Simulation summary

crystal & case & theory & DOS within ~0.2 eV of E_F [states/eV per atom] \\
\hline
PbZnSe2 & sheet, two layers, parallel, Se over Se & LDA & 0.389 \\